Within PET-OMat-S+D3(BJ) (machine-learned potential), monoclinic LiCuGa2Se2S2 in C2, no. 5 (+2.4% biaxial strain in the (010) plane, other dimensions held) (remark: without LO-TO splitting) is found to have a highest phonon wavenumber at q = 0 (without LO–TO splitting) of 377 cm-1.
rhombohedral BiFeB2O6 in R-3, no. 148 was studied in DFT-LDA (remark: not the ground state; doubtful: it includes the strain energy of another functional's geometry), where its formation energy per atom equals -2.02 eV atom⁻¹.
Within GGA-PBEsol, cubic Ca2TiPbO6 in Fm-3m, no. 225 (remark: doubtful) is found to have a harmonic average of the effective mass of holes over crystal directions of 1.136 m₀.
Within DFT-LDA, Ga2Al3P3As2 in Imm2 is found to have a calculated band gap Eg of 1.35 eV.